Simulation summary

r²SCAN run on monoclinic HfO2, vacancy-mediated Al diffusion on the Hf sublattice, q = -5 (remark: The guest and the vacancy have formal charges of one sign, so they may repel, and be kept together only by the definition; this method missed its lab check) finished: migration energy barrier in the [0 0 1] direction = 2.05 eV
CCSD(T) embedded in RPA+ run on rocksalt LiH, migration of the Li vacancy, q = -1 finished: E_mig for a single NN jump of 2.83 Å = 0.55 eV
r²SCAN run on Ga2O3, Zn migration by the interstitial mechanism, β-phase, charge +2 (remark: this method missed its lab check) finished: migration energy barrier in the [0 1 0] direction = 0.55 eV
RPA+ on r²SCAN's orbitals run on In2O3, Co migration by the interstitial mechanism, bixbyite, charge +3 (remark: At the highest saddle the closed shell isn't the lowest electronic state; If the spin changes on the way, to 2 unpaired electrons, the barrier in r2SCAN in the smaller cell could be as low as 1.27 eV; If the spin changes on the way, to 4 unpaired electrons, the barrier in r2SCAN could be as low as 1.04 eV; If the spin changes on the way, to 4 unpaired electrons, the barrier in HSE06 could be as low as 0.83 eV; this method missed its lab check) finished: migration barrier in all three dimensions = 1.88 eV